DFT results

PBEsol run on GaBiCa2S5 [Cmc21, No. 36], pressure: 6 GPa finished: hole mass (harmonic mean over directions) = 0.552 m_e
r2SCAN run on Pb2Rb2PAs [P3m1, No. 156] finished: hole mass (harmonic mean over directions) = 0.458 m_e, shear modulus (Hill average) = 14.49 GPa, Young's modulus (Hill average) = 36.28 GPa, elastic constant C11 = 47.36 GPa, elastic constant C12 = 16.51 GPa
TPSS run on TaSn2ScO6 [Fm-3m, No. 225] finished: hole mass (harmonic mean over directions) = 0.383 m_e
r2SCAN run on In3Al3P2As4 [P3m1], +0.75% biaxial strain in the (0001) plane finished: hole mass (harmonic mean over directions) = 0.210 m_e, energy relative to the unstrained cell = 1.253 meV/atom, mean in-plane stress, positive in tension = 1.093 GPa